According to SG4, Se on the P site in ordered Hf0.5Zr0.5As0.5P0.5 (P-6m2, #187) (1 in every 8 substituted) (remark: doubtful: it includes the strain energy of another functional's geometry) has a substitutional energy of 0.8 eV.

According to vdW-DF2, SrCuAs (11-20) (P-6m2, #187) (slab thickness = 8.3 Å) has an ionization potential (IP) of 3.7 eV.

At the r2SCAN+D3(BJ) level, Sc2SnN (R-3m, #166) shows a cell volume per atom of 17 Å^3/atom.

At the optB88-vdW level, a neutral Mg vacancy (site 1 of 3) in Mg9LaY2 (C2/m) (36-atom cell, from the pure elements) (remark: doubtful: it includes the strain energy of another functional's geometry) shows a defect formation energy of 1.3 eV.

According to r2SCAN+D3(BJ)-ATM, a neutral Au vacancy defect in NaAuO2 (Cmcm, #63) (supercell size: 48 atoms) has a net spin magnetic moment per cell of 3 Bohr magnetons and a maximum local spin moment of 0.447 Bohr magnetons.

According to DFT (PBEsol), CoNiCu (P4mm, #99) has a cell volume per atom of 11 Å^3/atom.

According to DFT (PBEsol), a neutral Pd vacancy defect (next to 8 Au, 2 Mg and 2 Pd) in Mg2Pd5Au5 (C2/m, #12) (supercell size: 36 atoms) has a N(E) within ~0.4 eV of EF of 0.404 states/eV per atom.

According to DFT (r2SCAN), Hf3TiIn (110) (Cmcm, #63) (slab thickness = 8.1 Å) has an electron work function of 3.8 eV.

According to hybrid DFT (HSE06), Sn4SO7 (R3, #146) has an onset energy of strong light absorption (abs. coeff. 10/μm) of 3.779 eV, a reflectance R at λ = 589 nm of 17.35 %, a real part of the complex refractive index at 589 nm of 2.397, a real part of the complex refractive index at 193 nm of 2.275 and an imaginary part of the refractive index at 193 nm of 0.982.

At the DFT (r2SCAN) level, a two-dimensional structure of Pd3V2S8 shows an EA of 5.2 eV.

According to DFT (r2SCAN), a neutral H interstitial defect in Al2NP (Pmn21, #31) (supercell size: 32 atoms) (remark: doubtful: the moment doesn't fit the electron count, so bands are partly filled on this k-mesh) has a net spin magnetic moment per cell of 0.556 Bohr magnetons and a maximum local spin moment of 0.076 Bohr magnetons.

At the DFT (PBEsol) level, ordered Ba0.5Sr1.5CuSi2O7 (Cm, #8) shows a longitudinal sound speed in the polycrystalline material of 5.840 km s⁻¹, a S-wave velocity of the polycrystalline material of 3.061 km s⁻¹ and a Debye temperature derived from elastic moduli of 422.3 K.

At the TPSS level, Sn4Ge4Se5Te3 (Pm) shows a directional harmonic mean hole mass ⟨1/mh*⟩⁻¹ of 0.368 m0.

According to hybrid DFT (HSE06), Al on the Pb site in PbS2 (Pa-3, #205) (1 in every 16 substituted) (remark: doubtful: it includes the strain energy of another functional's geometry) has a substitutional energy of 0.2 eV.

According to r2SCAN+D3(BJ), a neutral Te interstitial in ordered MoS1.5Te0.5 (P2/m, #10) (supercell size: 24 atoms) (remark: doubtful: the cells may differ in a second way, such as a distortion that only some of them made, so their differences needn't come from the stated change) has a largest displacement magnitude among host-lattice atoms of 1.088 angstrom.

At the SevenNet-0 (machine-learned potential) level, Ba7GaBi2O2 (I4/mmm, #139) shows a lowest zone-center optical phonon frequency (negative if imaginary) of 22.37 1/cm.